[r²SCAN+rVV10] clean GaN(10-10), C atom (bonded to 3 H and N; one of 2 alike) of intact adsorbed HNMe2, adsorbed at an areal density of 1.01/nm²: interatomic distance between bonded C and H atoms = 1.09 Å, interatomic distance between bonded C and N atoms = 1.47 Å, Δz above the uppermost heavy atom of the adsorbate-free surface = 2.5 Å